Calculated properties

[ωB97X-D3(BJ)] insertion reaction CoCl2 + SiF2 → Co(SiClF2)Cl in the gas phase (remark: a ground state's spin is unsure): Co-Cl distance (broken bond, in the product) = 3.67 Å, Co-Cl Mayer bond order (broken bond, in the product) = 0.04, Co-Si distance (new bond in the product) = 2.40 Å, Co-Si Mayer bond order (new bond in the product) = 0.94, Si-Cl distance (new bond in the product) = 2.05 Å, Si-Cl Mayer bond order (new bond in the product) = 1.17
[a mean-field microkinetic model on r²SCAN+rVV10//rev-vdW-DF2 (worse than guessing on published processes)] thermal ALD of Rh on Rh(100) from [RhCl(CO)2]2, then H2, doses: 10 Pa for 2 s then 100 Pa for 10 s, with 5 s purges (remark: this model missed its lab check; the model has no sink for the precursor's carbon, so any that stays limits growth; no sign that the precursor is stable): highest temperature of the ALD window (scanned from 50 to 400 °C) = 300 °C
[PBEsol on r²SCAN geometries] amorphous W64B20N16 with one added Na atom, starting positions at the largest voids, after relaxation, mean over sites (remark: the same calculation in r2SCAN missed its lab check; a learned potential made the glass; single hops understate the barrier to diffusion): barrier of the easiest single hop = 1.59 eV, solution energy at the easiest hop's saddle (against bulk Na) = 4.27 eV
[harmonic transition-state theory on rev-vdW-DF2] reaction AlH3(N(CH3)3)* → AlH3* + N(CH3)3* on Al/Co-terminated CoAl(110) precovered with 17.6 Co per nm², lateral cell area: 0.91 nm² (remark: this method missed its lab check on clean surfaces' barriers; an adsorbed state may be short-lived; it may split as it lands; the barrier may be far too high, as the path may not begin at the reactant's lowest pose; the path may rise further; only an estimate, as no saddle converged; may be too fast, as any rise to the separated fragments isn't counted; further bonds break past the saddle): log10 of the forward rate constant in s⁻¹ (200 °C) = -21.9, log10 of the forward rate constant in s⁻¹ (300 °C) = -15.9, log10 of the forward rate constant in s⁻¹ (400 °C) = -11.7
[G0W0@ωB97X-D3(BJ)//ωB97X-D3(BJ)] gaseous SiHMe3, name: trimethylsilane (remark: not checked against measurements): binding energy of occupied level 8 (counted from the highest, with levels of like energy grouped) = 22.1 eV, binding energy of occupied level 9 (counted from the highest, with levels of like energy grouped) = 23.1 eV
[r²SCAN] amorphous In-Ga-Zn oxide (In:Ga:Zn = 3:2:1), Ga atom (bonded to 4 O; 3.58 Å from the defect) at an O vacancy holding one H (charge -1; as H on metal; the missing O was bonded to 2 In and 2 Ga; nearest metals Ga at 1.7 Å, Ga at 1.9 Å, In at 2.9 Å, In at 3.4 Å and In at 3.4 Å) (remark: not checked against measurements; a learned potential made the glass; it may ionize in a larger cell; metals trap two of the electrons, and in HSE06 such forms are almost never as stable as charge +1; includes a lasting rearrangement of the glass; without the cell's charged background, about 0.2 eV higher per unit of positive charge; with the core hole its sign may differ): initial-state Ga 1s binding-energy shift (relative to its element's mean in the defect-free film) = 0.42 eV, initial-state Ga 1s binding-energy shift (relative to the same atom without the defect) = 0.20 eV
[HSE06 on r²SCAN+rVV10 geometries] TiO2:B,F (α-PbO2 structure, 1 B_Ti and 1 F_O per cell of 16 f.u.), most stable configuration found, fully relaxed cell (remark: the same calculation in r2SCAN+rVV10 missed its lab check; the rutile cell can't hold a distortion that may lower it; these methods wrongly put other TiO2 phases below rutile; the α-PbO2-type cell's phonons weren't tested): energy relative to the rutile phase = 17.1 meV per formula unit
[r²SCAN] gallium nitride (space group P6_3mc, no. 186), ordered substitutional alloy with Al occupying 1/8 of the Ga sites, B4 parent lattice, cell formula Ga7AlN8, cell symmetry P3m1, total charge 0, tensile axis [0001], uniaxial stress conditions: transverse strain (perpendicular to the load and to [2-1-10], at 13.4% tensile strain) = -1.3 %, transverse strain (perpendicular to the load and to [2-1-10], at 15% tensile strain) = -1.2 %, transverse strain (perpendicular to the load and to [2-1-10], at 17.5% tensile strain) = -0.7 %
[HSE] fluorine-on-oxygen substitutional defect in amorphous indium-gallium-zinc oxide (In:Ga:Zn molar ratio of 2:3:1), Fermi level at Ec, reference states 1/2 F2 and 1/2 O2, first shell of the O site before defect formation: Ga 1.91 Å, Zn 1.95 Å, Zn 1.98 Å, In 2.20 Å (remark: a learned potential made the glass; not checked against measurements; one site in one model; a lower form of another sort isn't counted): formation energy (charge +1) = -0.40 eV
[r²SCAN+rVV10 with HSE06 band edges] In3AlAs4 (space group P-43m), Pt on In's site, an ordered alloy, in the growth that favours it most, with chemical potentials relative to the elements of -1.24 eV for Pt and -0.45 eV for In (remark: not checked against measurements): formation energy with Fermi level at valence band top (charge +2) = 2.37 eV, formation energy with Fermi level at valence band top (charge +1) = 2.39 eV, formation energy with Fermi level at valence band top (charge 0) = 2.67 eV, formation energy with Fermi level at valence band top (charge -1) = 3.37 eV, formation energy with Fermi level at valence band top (charge -2) = 4.71 eV, formation energy with Fermi level in mid gap = 2.67 eV
[HSE06 ΔSCF on r²SCAN geometries] a-In-Ga-O (cation ratio In:Ga = 2:1), In atom (with a share of the trapped electrons; neighbours O at 2.14, 2.19, 2.30, 2.31 and 2.33 Å; nearest metal Ga at 2.73 Å; 1.95 Å from the defect) at an O vacancy holding one H (charge -1; as H on metal; the missing O was bonded to 2 In and 1 Ga; nearest metals Ga at 1.6 Å, In at 1.9 Å, In at 2.4 Å, In at 3.1 Å and Ga at 3.1 Å) (remark: not checked against measurements; a learned potential made the glass; metals trap two of the electrons, and in HSE06 such forms are almost never as stable as charge +1; without the cell's charged background, about 0.2 eV higher per unit of positive charge): core-level In 3d binding-energy shift (relative to its element's mean in the defect-free film) = -0.39 eV
[RPBE//r²SCAN+rVV10] β-Si3N4(0001) surface with 6.0 NH2/nm² and 6.0 NH/nm², reaction N-H* + HfCl4 → N-HfCl3* + HCl (first ligand exchange), lateral cell area of 1.50 nm² (remark: r2SCAN+rVV10 missed its lab check on barriers; a higher saddle may lie on the way; a lower path may exist): activation barrier (largest rise from a minimum to a saddle) = 1.26 eV
[r²SCAN+rVV10] InGaZnO4 glass, reaction Zn-O + HBr → Zn-Br + H-O of one molecule with one Zn-O bond, at one 1.98 Å bond picked as typical, with the attacked Zn bonded to 4 O, and the leaving O to 3 Zn and 1 In at angles of 86°, 109° and 114° to the bond, before the molecule comes (remark: a learned potential made the glass): Bader charge of the attacked Zn = 1.28 e, Bader charge of the leaving O = -1.26 e
[HISS] bixbyite In2O3 (space group Ia-3), Ir on In's site, on the In site with 6 O neighbours at a mean 2.18 Å, net spin 2 μB at charge +2 and 1 μB at charge +1 (remark: the host also self-traps holes; such barriers missed their lab check, and real ones can be far lower): Marcus capture barrier (hole capture at charge +1) = 0.09 eV
[HSE] S-decorated V_O near the interface of HfO2/SiO2/Si(001), in amorphous SiO2, 0.1 Å from interface 1, where the upper (001) face of Si meets SiO2 (remark: one site in one model; the defect moves or rebonds away from this site; this method missed its lab check): isotropic Si-29 hyperfine coupling of the atom with the most spin (charge state +1) = -553.6 MHz
[RPBE on rescaled rev-vdW-DF2 geometries] inward diffusive transport of N at the mixed Al–Ir termination of IrAl(110), N overlayer of areal density 5.9 nm⁻² (3 atoms per cell), most weakly held atom penetrating from its optimal site no more than 2.15 Å beneath the surface to its optimal site 2.15 to 4.3 Å beneath it, remainder left adsorbed (remark: not checked against measurements; the layer reconstructs the surface, and other reconstructions may be lower): overall barrier (without zero-point energy) = 2.14 eV
[RPBE on r²SCAN geometries] TiSi2 (space group Fddd), Sb migration by the interstitial mechanism, axes a < b < c (remark: not checked against measurements): migration barrier (in all three dimensions) = 1.97 eV, solution energy at the highest saddle (against bulk Sb) = 5.26 eV
[RPBE//rev-vdW-DF2] CHCO(a) → CH(a) + CO(a), RuAl(110), Al/Ru termination: activation barrier from the adsorbed reactant = 0.19 eV
[harmonic transition-state theory on RPBE//rev-vdW-DF2] elementary step Al(C2H5)3I* → Al(C2H5)3* + I* on D0₂₃-type ZrAl3(110) with Al termination (remark: only an estimate, as no saddle converged): log10 of the forward rate constant in s⁻¹ (200 °C) = 5.2, log10 of the forward rate constant in s⁻¹ (300 °C) = 6.5, log10 of the forward rate constant in s⁻¹ (400 °C) = 7.4, log10 of the backward rate constant in s⁻¹ (300 °C, per site at unit coverages) = 6.0
[B3LYP-D4/C-PCM] TS3 (Si(OH)F2-OSiH3 + HF, Si–O cleavage path, SiO2 cluster model, aq.), no further explicit waters, etchant at 1 mol/L, associative path; at this point: Si-O breaks: Si-O distance (bond to the leaving group) = 2.445 Å, magnitude of the imaginary frequency = 54 cm-1
[r²SCAN] V_O near the GeO2/Ge(111) interface, site in the amorphous GeO2 film, 2.3 Å off interface 1, CN = 2 (Ge) (remark: one site in one model; one charge is only metastable; the same calculation in HSE06 missed its lab check): transition level above valence band of Ge (+2/+1) = -0.61 eV, transition level above valence band of Ge (+2/0) = -0.84 eV, transition level above valence band of Ge (+1/0) = -1.07 eV
[RPBE] a 3-atom Bi cluster on bare TiC(100), unreacted with the surface (remark: the same calculation in r2SCAN+rVV10 missed its lab check): energy of the heaped or upright form less the flat-lying form = 0.98 eV
[r²SCAN+rVV10] clean Si(001)-2×1, reaction H2S(g) → SH* + H* (dissociative adsorption) at facing atoms of two dimer rows (bare Si and bare Si), 2.36 nm² cell (remark: a state with two lone dangling bonds may have a lower, spin-polarized form): length of the new S-Si bond in the product = 2.15 Å, length of the new H-Si bond in the product = 1.49 Å
[r²SCAN molecular dynamics] fluorinated monoclinic HfO2(-111) with 18.3 × 10¹⁴ F atoms/cm², one impact of a neutral 50 eV Xe atom, normal incidence at 0 K, aimed 0.1 Å off the highest Hf, the path missing an F 1.8 Å above the top by 0.54 Å and a top-level Hf by 0.10 Å, z measured downward from the host's highest atom, negative above it (remark: one trajectory, not a mean): kinetic energy of the slab (at 55.2 fs) = 24.67 eV, kinetic energy of the slab (at 63.6 fs) = 29.35 eV, kinetic energy of the slab (at 147.6 fs) = 17.58 eV, kinetic energy of the slab (at 189.5 fs) = 16.23 eV, kinetic energy of the slab (at 229.2 fs) = 13.01 eV, kinetic energy of the slab (at 305.4 fs) = 16.84 eV
[transition-state theory with Eckart tunneling on PBE0-D3(BJ)//ωB97X-D3(BJ)] the gas-phase protolysis Ti(CH3O)2F2 + CH3OH → Ti(CH3O)3F + HF (remark: the same calculation in ωB97M-V missed its lab check on rates): log10 of the rate constant in cm³ molecule⁻¹ s⁻¹ (100 °C, high-pressure limit) = -17.9, log10 of the rate constant in cm³ molecule⁻¹ s⁻¹ (200 °C, high-pressure limit) = -17.3, log10 of the rate constant in cm³ molecule⁻¹ s⁻¹ (300 °C, high-pressure limit) = -16.8, log10 of the rate constant in cm³ molecule⁻¹ s⁻¹ (400 °C, high-pressure limit) = -16.5
[B3LYP-D4/C-PCM] intermediate in the aqueous oxidation of the Si-H bond of Si(SiH3)2F-H (a cluster model of silicon) by H2O2 with F⁻, 3 further explicit waters, etchant at 1 mol/L, its parts already together, multistep oxidation; at this point: adduct: Si-H distance (bond to the leaving group) = 1.486 Å, Si-O distance (new bond) = 1.980 Å, angle between the new bond and the bond to the leaving group = 87 degrees
[LDA on r²SCAN+rVV10 geometries] La_Al at the 180° (10-10) domain wall in wurtzite AlN, zigzag IDB*, defect charge 0 e, 1 defect/185 Å² of domain wall, wall constrained to stay flat while moving (remark: not checked against measurements; the path didn't fully converge): barrier for the wall to step through the defect (easier direction) = 5.725 eV, barrier for the wall to step through the defect (harder direction) = 5.863 eV, highest overall climb for the wall to pass the defect (easier direction) = 5.867 eV, highest overall climb for the wall to pass the defect (harder direction) = 5.928 eV
[DFT-LDA] Sc- and W-codoped o-Hf0.5Zr0.5O2 (Pca2₁), Sc at 12.5% and W at 6.25% of the cation sublattice, fully relaxed, single Hf13Zr13Sc4W2O64 SQS (remark: not checked against measurements): mean optical permittivity = 5.49
[HSE] alpha-aluminum oxide, La_Al–La_Al pair, charge -1, spin 1/2, about C1 symmetry, nucleus: Al with 6 O at 1.79 to 2.08 Å, 2.98 Å from the atom with the most spin (remark: the isotropic part lacks core polarization): principal ²⁷Al hyperfine value (smallest in size) = 19.7 MHz, principal ²⁷Al hyperfine value (middle in size) = 20.2 MHz, principal ²⁷Al hyperfine value (largest in size) = 30.3 MHz
[PBE0-D3(BJ)//ωB97X-D3(BJ)] Rh(CH2CHCH2)(CO)2 + PH3 → RhH(CH2CHCH2)(PH2)(CO)2 (gas phase, oxidative addition) (remark: the same calculation in ωB97M-V missed its lab check on activation energies; part of the path wasn't followed, so the barrier may be higher): transition-state enthalpy at 298 K (relative to the separated reactants, singlet path) = 32.8 kJ/mol
[DD-r²SCAN] h-boron nitride (space group P6_3/mmc, no. 194), V_B center, net magnetization 1 μB (q = 0), 2 μB (q = -1) (remark: may be a broken-symmetry spin state; such values missed their lab check): emission width at 0 K (electron capture at charge 0) = 0.52 eV, emission width at 0 K (hole capture at charge -1) = 0.52 eV
[ωB97M-V//ωB97X-D3(BJ)] intermediate of the gas-phase oxidative addition Ru(CH3)Cp(CO) + CH4 → RuH(CH3)2Cp(CO), in the singlet state, with the new bonds and those yet to be cleaved (remark: not checked against measurements): enthalpy at 298 K relative to the separated reactants = -22.7 kJ/mol